Compound, System, Theory, Remark, Result
reaction CoH(PF3)4(g) + Si2Cl6(g) + 5/2 H2(g) → CoSi2(s) + 4 PF3(g) + 6 HCl(g), -, ωB97M(2) with measured sublimation enthalpies and rev-vdW-DF2's formation energy of the solid, the same calculation in ωB97M-V missed its lab check, enthalpy change of the reaction at 298 K 6.85 eV
an O vacancy near the interface of Al2O3 on cation-terminated In0.5Ga0.5As(001), "5.8 Å into the amorphous Al2O3 from interface 1, the upper cation-terminated (001) face of In0.5Ga0.5As against Al2O3, total charge 0, reaction: the O vacancy + H2 → 2 H on its cations", r2SCAN + transition-state theory with a kT/h prefactor, one path at one site in one model; the H2 is bound to the site; not checked against measurements, log10 of the ZPE-corrected reverse rate constant in s⁻¹ at 125 °C -11.8; log10 of the ZPE-corrected reverse rate constant in s⁻¹ at 400 °C -1.4
"Si3H8_ad + Cl_ad → SiH3SiH2SiH2_ad + HCl_ad on HfSi(210) (Si-terminated, b < c < a)", -, r2SCAN+rVV10//rev-vdW-DF2, the same calculation in rev-vdW-DF2 missed its lab check; an adsorbate has partly split; a reactant or product has no intact minimum, activation energy Ea (reference: reactants adsorbed separately) 2.09 eV
amorphous oxide with a metal composition of In:Ga:Zn = 4:1:1, "In atom (with a share of the trapped electrons; neighbours O at 2.06, 2.15 and 2.15 Å; nearest metal In at 2.74 Å; 4.9 Å from the defect) at interstitial H (charge -1; as a hydroxyl; nearest metals Zn at 2.5 Å, In at 2.5 Å, In at 2.7 Å, In at 2.8 Å and In at 3.0 Å)", DFT-r2SCAN, "not checked against measurements; a learned potential made the glass; metals trap two of the electrons, and in HSE06 such forms are almost never as stable as charge +1; includes a lasting rearrangement of the glass; without the cell's charged background, about 0.2 eV higher per unit of positive charge; with the core hole its sign may differ", "initial-state contribution to the In 1s binding energy shift from the average over In atoms in the defect-free film 0.45 eV; In 1s binding energy shift in the initial-state approximation, relative to the same atom without the defect 0.86 eV"